At the r²SCAN level, trigonal BaMnAsO6 (space group P312) shows a spin-wave stiffness constant D of 307 meV Å² and a magnetic exchange stiffness (A_ex) of 2.0 pJ/m.